Simulation summary

orthorhombic Ti2Sn3O10 (space group Cmm2, no. 35); HSE06; net magnetic moment 0.00 μB per atom
monoclinic SrCaCu(PO4)2 (space group Cm, no. 8); r²SCAN+U; net magnetic moment 0.00 μB per atom